Computed values

| crystal | space group | method | cell volume per atom [Å³ per atom] |
|---|---|---|---|
| Ca2OF2 | Cmmm | r2SCAN | 14.4 |